Simulation summary

Formula; Symmetry; Theory; Lowest ω_opt(Γ) (< 0 if imaginary) [cm-1]
Ti4PdAu; #65; DFT-HSE06; -51.69